Simulation summary

Al3 Sc12 Ti1 (P4/mmm, tetragonal), Sc-site La (La_Sc) (site 1 of 5), 1-in-24 replacement; GGA-PBEsol; mean density of states in a window of roughly ±0.4 eV centred on EF 1.274 states/eV per atom
Co3Zn2Ge2 (R-3m), Pd substituting for Co (11-fold site), 1 in 12; GGA-PBEsol; mean density of states in a window of roughly ±0.4 eV centred on EF 0.648 states/eV per atom
Bi2 Cu2 La1 O4 S2 (I4/mmm, tetragonal), neutral S vacancy (V_S), supercell size: 33 atoms; r2SCAN+D3(BJ); mean density of states in a window of roughly ±0.4 eV centred on EF 0.245 states/eV per atom
Hf4Ti3C3N4 (R3m); r²SCAN; mean density of states in a window of roughly ±0.4 eV centred on EF 0.301 states/eV per atom
Ca2 Ga2 Sr1 (I4/mmm, tetragonal), Sr-site Ta (Ta_Sr), 1-in-5 replacement; GGA-PBEsol; mean density of states in a window of roughly ±0.4 eV centred on EF 0.754 states/eV per atom
C1 N1 Nb1 Zr1 (Pmm2, orthorhombic); vdW-DF-cx; mean density of states in a window of roughly ±0.4 eV centred on EF 0.336 states/eV per atom
La5 O1 Si3 (Fmmm, orthorhombic), O-site S (S_O), 1-in-4 replacement; HSE12s (remark: doubtful: the cells may differ in a second way, such as a distortion that only some of them made, so their differences needn't come from the stated change); mean density of states in a window of roughly ±0.4 eV centred on EF 0.654 states/eV per atom
Ca5 Ir3 O12 (P-62m, hexagonal), Ir-site Fe (Fe_Ir), 1-in-6 replacement; HSE (remark: doubtful: the cells may be in different spin or electronic states, so their differences needn't come from the stated change); mean density of states in a window of roughly ±0.4 eV centred on EF 0.077 states/eV per atom
TiCo6Al5 (Cmmm); LDA; mean density of states in a window of roughly ±0.4 eV centred on EF 0.617 states/eV per atom
Si1 Zr2 (I4/mcm, tetragonal), Zr-site Ti (Ti_Zr), 1-in-16 replacement; HSE; mean density of states in a window of roughly ±0.4 eV centred on EF 0.391 states/eV per atom
C2 Ge3 Si3 Sn2 (I-4m2, tetragonal), Si-site In (In_Si) (next to 4 C), 1-in-15 replacement; BEEF-vdW; mean density of states in a window of roughly ±0.4 eV centred on EF 0.095 states/eV per atom
Ir1 Sb2 Zr6 (P-62m, hexagonal); GGA-PBEsol; mean density of states in a window of roughly ±0.4 eV centred on EF 0.806 states/eV per atom; VRH shear modulus G 66.31 GPa; VRH Young's modulus 170.1 GPa; second-order elastic constant C11 216.1 GPa; second-order elastic constant C12 98.14 GPa; second-order elastic constant C13 89.08 GPa
infinite-layer CaCuO₂, Cu-site Mo (Mo_Cu), 1-in-8 replacement; r²SCAN; mean density of states in a window of roughly ±0.4 eV centred on EF 0.252 states/eV per atom
Ge2 Pt1 Zr2 (P4/mbm, tetragonal), neutral Zr vacancy (V_Zr), supercell size: 30 atoms; revTPSS (remark: doubtful: the average over energy may be far from the value at the Fermi level itself, and can even change the other way); mean density of states in a window of roughly ±0.4 eV centred on EF 0.475 states/eV per atom
S6 Y5 (C2/m, monoclinic); TASK; mean density of states in a window of roughly ±0.4 eV centred on EF 0.336 states/eV per atom
Ag4 Ca1 Pd2 (I4/mmm, tetragonal), neutral Pd antisite on the Ag site (Pd_Ag), supercell size: 28 atoms; GGA-PBEsol; mean density of states in a window of roughly ±0.4 eV centred on EF 0.367 states/eV per atom